We ran r2SCAN on orthorhombic lanthanum orthoborate and found that its lowest optical vibration is 102 cm⁻¹, its lowest polar vibration is 112 cm⁻¹ and its width of negative permittivity between 30 and 330 cm⁻¹ is 88 cm⁻¹.

When LiZnI₆Br [P1] is calculated with r2SCAN, the electronic permittivity is 4.67, the lowest optical vibration at Γ is 18 cm⁻¹ and the highest vibration at Γ, with the longitudinal shift is 245 cm⁻¹.

We ran r2SCAN+rVV10 on ZrTiRh [I4mm] and found that its calculated band gap is 0.0 eV.

When Cs₂SbF₇ [Fm3̄m] is calculated with HSE06, the calculated band gap is 2.4 eV.